First-principles data

tetragonal Nb<sub>2</sub>NiOsSn<sub>2</sub> (I-42d, No. 122) / r2SCAN / E<sub>f</sub> -0.3 eV atom⁻¹
orthorhombic La<sub>2</sub>ZnIn<sub>3</sub> (Fmmm, No. 69) / r2SCAN / E<sub>f</sub> -0.6 eV atom⁻¹
triclinic C<sub>8</sub>H<sub>12</sub>CuN<sub>18</sub>O<sub>6</sub> (P-1, No. 2) / r2SCAN+rVV10 / E<sub>f</sub> 0.0 eV atom⁻¹
monoclinic Ac<sub>3</sub>Si<sub>2</sub>O<sub>7</sub>Cl<sub>3</sub> (P2<sub>1</sub>, No. 4) / r2SCAN / E<sub>f</sub> -3.4 eV atom⁻¹
C28H28N4O2S2 (P-1) / r2SCAN+rVV10 / E<sub>f</sub> -0.1 eV atom⁻¹
monoclinic In<sub>2</sub>Ti<sub>3</sub>S<sub>8</sub> (C2/m, No. 12) / r2SCAN / E<sub>f</sub> -1.2 eV atom⁻¹
orthorhombic Th<sub>4</sub>PdPt<sub>3</sub> (Pmm2, No. 25) / r2SCAN / E<sub>f</sub> -1.2 eV atom⁻¹
VNiPd (Imm2) / r2SCAN / E<sub>f</sub> -0.2 eV atom⁻¹
tetragonal Ba<sub>4</sub>SnP<sub>4</sub> (P4<sub>2</sub>/nmc, No. 137) / r2SCAN+rVV10 / E<sub>f</sub> -1.1 eV atom⁻¹
orthorhombic USeI (Pmmn, No. 59) / r2SCAN+rVV10 / E<sub>f</sub> -1.4 eV atom⁻¹
tetragonal Y<sub>5</sub>Al<sub>2</sub>Sb (I4/mcm, No. 140) / r2SCAN / E<sub>f</sub> -0.6 eV atom⁻¹
rhombohedral MnCr<sub>2</sub>TiO<sub>6</sub> (R3, No. 146) / r2SCAN+U / E<sub>f</sub> -2.6 eV atom⁻¹
trigonal KLiHfCl<sub>6</sub> (P-31c, No. 163) / r2SCAN+rVV10 / E<sub>f</sub> -2.2 eV atom⁻¹
orthorhombic Rb<sub>2</sub>CoPd<sub>2</sub>S<sub>4</sub> (Fmmm, No. 69) / r2SCAN+rVV10 / E<sub>f</sub> -0.8 eV atom⁻¹
Y3Au4Ga4 (Immm) / r2SCAN / E<sub>f</sub> -0.8 eV atom⁻¹
rhombohedral La<sub>2</sub>S<sub>3</sub> (R-3c, No. 167) / r2SCAN+rVV10 / E<sub>f</sub> -2.4 eV atom⁻¹ [experiment: La2S3 (phase not stated): formation enthalpy = -1284 kJ/mol (298 K)]
orthorhombic Sc<sub>3</sub>Sb<sub>2</sub>P (Fddd, No. 70) / r2SCAN / E<sub>f</sub> -1.3 eV atom⁻¹
V12AuSi3 (Pmmm) / r2SCAN / E<sub>f</sub> -0.4 eV atom⁻¹
BaSr3Cu8(BO3)8 (P222) / r2SCAN / E<sub>f</sub> -2.1 eV atom⁻¹
Y2CoPtAl4 (Amm2) / r2SCAN / E<sub>f</sub> -0.8 eV atom⁻¹
cubic PuRh<sub>3</sub>C (Pm-3m, No. 221) / r2SCAN / E<sub>f</sub> -0.3 eV atom⁻¹
orthorhombic AgBi<sub>2</sub>InSe<sub>5</sub> (Cmc2<sub>1</sub>, No. 36) / r2SCAN+rVV10 / E<sub>f</sub> -0.4 eV atom⁻¹
monoclinic Rb<sub>2</sub>LaUSe<sub>4</sub> (P2/m, No. 10) / r2SCAN+rVV10 / E<sub>f</sub> -1.9 eV atom⁻¹
triclinic C<sub>11</sub>H<sub>16</sub>ClNO<sub>2</sub> (P-1, No. 2) / r2SCAN+rVV10 / E<sub>f</sub> -0.3 eV atom⁻¹